* AgCuHgGeSe4 (I-4), -1% biaxial strain in the (100) plane: LDA strain energy per atom 0.542 meV per atom, mean in-plane stress σ∥ (positive = tensile) -0.378 GPa
* SrCa3Cu2 intermetallic (P4mm): PET-MAD-S 1.6 (machine-learned potential) V/N 29.9 Å^3/atom
* hafnium rhodium copper silicide (HfRhCuSi2) (I-4m2): MACE-MPA-0 (machine-learned potential) (remark: without LO-TO splitting) top zone-centre optical mode 475 cm-1
* Ti2CrMo3 intermetallic (R-3m): MACE-MPA-0 (machine-learned potential) bulk modulus K 188 GPa
* HfTiCN (R3m), at the lattice parameters of VTiCN: r²SCAN ρab (phonon-limited, 300 K) 7.390 uOhm cm, phonon contribution to the c-axis resistivity at 300 K 7.017 uOhm cm, electron-phonon coupling parameter 0.387, electron mean free path λ (300 K) 12.76 nm
* Ti3Ag5 intermetallic (Amm2): r²SCAN average distance from Ag to its 12 nearest neighbors 2.895 Å
* KHO (P21): PBEsol (remark: doubtful: it relaxed to a cell whose proportions differ from the given one's by over 8%) total (electronic + ionic) dielectric constant 8.5
* SrNbNO2 (P4mm): r²SCAN V/N 14.0 Å^3/atom
* L12 ZrPt3 (Pm-3m): r²SCAN (remark: without LO-TO splitting) top zone-centre optical mode 171 cm-1
* Hf3Se4Te2 (P-3m1): r²SCAN+rVV10 (remark: doubtful: it includes the strain energy of another functional's geometry) ΔHf -1.35 eV/atom
* beryllium lithium bromide (BeLi2Br4) (I-42m): PBEsol second-order elastic constant C33 22.20 GPa, second-order elastic constant C44 9.04 GPa, Poisson's ratio (Hill) 0.325, longitudinal sound velocity vl (polycrystalline) 2.622 km/s, vt (polycrystal) 1.336 km/s, Debye characteristic temperature from elastic data 150.9 K
* yttrium niobium germanide (YNb2Ge2) (I4/mmm): LDA electronic DOS in a window of about ±0.2 eV centered on the Fermi energy 0.315 states/eV per atom
* BiSb (bismuth antimonide) (R3m): HSE06 min. optical phonon freq. at Γ (imag. as negative) 108.4 cm-1
* RbScS2O8 (P-3m1): PBEsol V/N 15.9 Å^3/atom
* KNaZn2As2 (P-3m1): SOGGA min. optical phonon freq. at Γ (imag. as negative) 48.45 cm-1
* post-perovskite magnesium metagermanate (Cmcm), +0.75% [010] uniaxial strain: PBEsol strain energy per atom 0.487 meV per atom, uniaxial stress (tension positive) 2.269 GPa
* ScHfCu4 (P4/mmm): AM05 ΔHf -0.19 eV/atom
* palladium platinum hydride (PdPtH6) (R-3): r²SCAN+rVV10+SOC V/N 8.2 Å^3/atom
* GaAlB2P4 (Pm): r²SCAN+SOC ΔHf -0.26 eV/atom
* Fe7CoN2 (I4/mmm): rev-vdW-DF2 electronic DOS in a window of about ±0.2 eV centered on the Fermi energy 1.205 states/eV per atom, spin polarisation near the Fermi level -37.09 %, maximum atom-resolved spin moment 2.938 Bohr magnetons
* V2CIn (P63/mmc): r²SCAN electronic DOS in a window of about ±0.2 eV centered on the Fermi energy 0.629 states/eV per atom
* tantalum titanium aluminum boride (TaTi2AlB) (P4/mmm): MS-B86bl electronic DOS in a window of about ±0.2 eV centered on the Fermi energy 0.560 states/eV per atom
* Cd2Mg2S3Se (Pmm2): r²SCAN+D4 min. optical phonon freq. at Γ (imag. as negative) 45.82 cm-1, average electronic part of the relative permittivity 4.693, zero-frequency electronic refractive index (directional average) 2.166
* TmBi2Se4Br (P4/mmm): r²SCAN V/N 29.3 Å^3/atom
* BeCd3Te3S (Cm): PET-OMat-S (machine-learned potential) ΔHf -0.48 eV/atom
* MnCo5 intermetallic (P-62m): HSE06 (remark: doubtful: it relaxed to a cell whose proportions differ from the given one's by over 8%) total magnetic moment per atom 2.34 μ_B/atom
* calcium bismuth sulfide (CaBi2S4) (C2/m): r²SCAN average distance from S to its 3 nearest neighbors 2.763 Å
* HgZnSSe (P3m1), (0001)-plane biaxial strain: +3%, cell clamped out of plane: PET-MAD-S 1.6+D3(BJ) (machine-learned potential) strain energy per atom 15.63 meV per atom, mean in-plane stress σ∥ (positive = tensile) 3.278 GPa
* Ba2HfZrO6 (Fm-3m): HSE06+BSE real part of the complex refractive index at 589 nm with excitonic effects 2.216
* Au7Co intermetallic (Fm-3m): r²SCAN (remark: not the ground state) ΔHf 0.07 eV/atom
* D019 yttrium trialuminide: vdW-DF-cx electronic DOS in a window of about ±0.2 eV centered on the Fermi energy 0.373 states/eV per atom
* lanthanum tin germanide (La4Sn3Ge) (Cm): SevenNet-l3i5 (machine-learned potential) V/N 31.1 Å^3/atom